Calculated properties

| formula | space group | functional | remark | mixing enthalpy with respect to Cm PbCd<sub>3</sub>Zn<sub>2</sub>Se<sub>6</sub> and Cm PbMg<sub>3</sub>Zn<sub>2</sub>Se<sub>6</sub> [meV per atom] |
|---|---|---|---|---|
| Zn<sub>2</sub>Cd<sub>2</sub>MgPbSe<sub>6</sub> | Cm | PBEsol | doubtful: the cell and its end members may not have kept one structure | 0.433 |